Mg7Ag16SbO32 [I-4, tetragonal] / DFT-r2SCAN / calculated density 6.51 g cm⁻³ / decomposition energy ΔEd (compound minus competing phases) 136 meV per atom / E_coh per atom 3.51 eV atom⁻¹ / DOS at the Fermi level 0.28 per eV per atom
Ir4Ca3Si4 [I-43m, cubic] / DFT-r2SCAN / calculated density 8.15 g cm⁻³ / decomposition energy ΔEd (compound minus competing phases) -11 meV per atom / E_coh per atom 5.82 eV atom⁻¹ / DOS at the Fermi level 0.46 per eV per atom
zinc blende gallium arsenide [F-43m, cubic] / DFT-r2SCAN / calculated density 5.28 g cm⁻³ / E_coh per atom 3.31 eV atom⁻¹; vs expt.: density = 5.32 g/cm³ (cubic, 298 K), cohesive energy = 3.26 eV per atom
Cu3VSe4 [P-43m] / r2SCAN+rVV10 / calculated density 5.47 g cm⁻³ / decomposition energy ΔEd (compound minus competing phases) -100 meV per atom / E_coh per atom 4.07 eV atom⁻¹
MnY2Si2 [C2/m, monoclinic] / DFT-r2SCAN / calculated density 4.75 g cm⁻³ / decomposition energy ΔEd (compound minus competing phases) -9 meV per atom / E_coh per atom 4.94 eV atom⁻¹ / DOS at the Fermi level 0.14 per eV per atom
Y3Zr2Sb3 [P63/mcm] / r2SCAN+rVV10 / calculated density 6.76 g cm⁻³ / decomposition energy ΔEd (compound minus competing phases) 31 meV per atom / E_coh per atom 5.22 eV atom⁻¹ / DOS at the Fermi level 0.52 per eV per atom
LaNiCd [P-62m] / DFT-r2SCAN / calculated density 7.79 g cm⁻³ / decomposition energy ΔEd (compound minus competing phases) 35 meV per atom / E_coh per atom 3.54 eV atom⁻¹ / DOS at the Fermi level 0.75 per eV per atom
Zr6ON2 [P-31m, trigonal] / DFT-r2SCAN / calculated density 6.83 g cm⁻³ / decomposition energy ΔEd (compound minus competing phases) 24 meV per atom / E_coh per atom 6.73 eV atom⁻¹ / DOS at the Fermi level 0.72 per eV per atom
Sc2Se2S [Fddd, orthorhombic] / r2SCAN+rVV10 / calculated density 4.07 g cm⁻³ / decomposition energy ΔEd (compound minus competing phases) 4 meV per atom / E_coh per atom 5.43 eV atom⁻¹
Ta3HfN6 [P21/m, monoclinic] / DFT-r2SCAN / calculated density 13.15 g cm⁻³ / decomposition energy ΔEd (compound minus competing phases) 49 meV per atom / E_coh per atom 7.25 eV atom⁻¹ / DOS at the Fermi level 0.13 per eV per atom
In2SeS2 [I41md, tetragonal] / r2SCAN+rVV10 / calculated density 4.10 g cm⁻³ / decomposition energy ΔEd (compound minus competing phases) 70 meV per atom / E_coh per atom 3.50 eV atom⁻¹
Mo16Y15LaO48 [Cm, monoclinic] / r2SCAN+U / calculated density 6.30 g cm⁻³ / decomposition energy ΔEd (compound minus competing phases) 2 meV per atom
Mn4Co3 [R-3] / DFT-r2SCAN / calculated density 7.91 g cm⁻³ / decomposition energy ΔEd (compound minus competing phases) 48 meV per atom / E_coh per atom 4.01 eV atom⁻¹ / DOS at the Fermi level 0.56 per eV per atom
Co2MnNb [Fm-3m, cubic] / DFT-r2SCAN / calculated density 8.32 g cm⁻³ / decomposition energy ΔEd (compound minus competing phases) -70 meV per atom / E_coh per atom 4.99 eV atom⁻¹ / DOS at the Fermi level 0.48 per eV per atom
MoP4 [C2/c] / DFT-r2SCAN / calculated density 4.49 g cm⁻³ / E_coh per atom 4.23 eV atom⁻¹ / DOS at the Fermi level 0.06 per eV per atom
defect chalcopyrite cadmium gallium telluride / r2SCAN+rVV10 / calculated density 5.63 g cm⁻³ / decomposition energy ΔEd (compound minus competing phases) -16 meV per atom / E_coh per atom 2.91 eV atom⁻¹; vs expt.: density = 5.63 g/cm³ (thiogallate type, directly measured density)
Rh2CaP2 [I4/mmm, tetragonal] / DFT-r2SCAN / calculated density 6.57 g cm⁻³ / decomposition energy ΔEd (compound minus competing phases) 33 meV per atom / E_coh per atom 5.01 eV atom⁻¹ / DOS at the Fermi level 0.63 per eV per atom
ordered Mg0.4Hg0.6Se [I-4m2, tetragonal] / r2SCAN+rVV10 / calculated density 6.26 g cm⁻³ / decomposition energy ΔEd (compound minus competing phases) 33 meV per atom / E_coh per atom 2.63 eV atom⁻¹
LiGe2Te3 [Pnma, orthorhombic] / r2SCAN+rVV10 / calculated density 5.55 g cm⁻³ / decomposition energy ΔEd (compound minus competing phases) 45 meV per atom / E_coh per atom 3.18 eV atom⁻¹ / DOS at the Fermi level 0.20 per eV per atom
α-lanthanum, non-spin-polarized / r2SCAN+rVV10 / calculated density 6.40 g cm⁻³ / E_coh per atom 4.23 eV atom⁻¹ / DOS at the Fermi level 1.532 per eV per atom; vs expt.: La (P63/mmc): cohesive energy = 4.38 eV per atom (standard sublimation enthalpy); La (hexagonal close-packed, P63/mmc): density = 6.17 g/cm³ (293 K)
Cu2Sr4O7 [C2/m, monoclinic] / DFT-r2SCAN / calculated density 5.46 g cm⁻³ / decomposition energy ΔEd (compound minus competing phases) 38 meV per atom / E_coh per atom 4.84 eV atom⁻¹ / DOS at the Fermi level 0.13 per eV per atom
ordered ZnSnSb1.5As0.5 [C2, monoclinic] / r2SCAN+rVV10 / calculated density 5.70 g cm⁻³ / decomposition energy ΔEd (compound minus competing phases) 11 meV per atom / E_coh per atom 2.83 eV atom⁻¹
CaLiAs [Pnma, orthorhombic] / r2SCAN+rVV10 / calculated density 3.34 g cm⁻³ / decomposition energy ΔEd (compound minus competing phases) -85 meV per atom / E_coh per atom 3.54 eV atom⁻¹
La8Sc7RhO24 [P-1] / DFT-HSE06 / calculated density 6.06 g cm⁻³ / decomposition energy ΔEd (compound minus competing phases) 1 meV per atom
Ba2Bi3 [Immm] / DFT-r2SCAN / calculated density 7.61 g cm⁻³ / decomposition energy ΔEd (compound minus competing phases) -10 meV per atom / E_coh per atom 3.12 eV atom⁻¹ / DOS at the Fermi level 0.46 per eV per atom
Be2MgTe3 [Cmc21, orthorhombic] / vdW-DF3-opt2 / calculated density 4.58 g cm⁻³ / decomposition energy ΔEd (compound minus competing phases) 32 meV per atom
scheelite-type scandium vanadate [I41/a, tetragonal] / DFT-r2SCAN / calculated density 4.25 g cm⁻³ / decomposition energy ΔEd (compound minus competing phases) 24 meV per atom / E_coh per atom 6.46 eV atom⁻¹; vs expt.: ScVO4 (I41/amd): density = 3600 kg/m³, or 3.6 g/cm³
Li4CrO5 [P-1] / r2SCAN+rVV10 / calculated density 3.24 g cm⁻³ / decomposition energy ΔEd (compound minus competing phases) 25 meV per atom / E_coh per atom 4.53 eV atom⁻¹
Si19Te8 [R3c, rhombohedral] / DFT-r2SCAN / calculated density 4.40 g cm⁻³ / decomposition energy ΔEd (compound minus competing phases) 109 meV per atom / E_coh per atom 3.91 eV atom⁻¹
ordered BiSI0.5Cl0.5 [Pmm2, orthorhombic] / r2SCAN+D4 / calculated density 5.59 g cm⁻³ / decomposition energy ΔEd (compound minus competing phases) 50 meV per atom
BaSrGdBiO6 [P-1] / r2SCAN+rVV10 / calculated density 7.35 g cm⁻³ / decomposition energy ΔEd (compound minus competing phases) 13 meV per atom / E_coh per atom 5.50 eV atom⁻¹
SmNaTe2 [R-3m, rhombohedral] / DFT-r2SCAN / calculated density 5.43 g cm⁻³ / decomposition energy ΔEd (compound minus competing phases) -104 meV per atom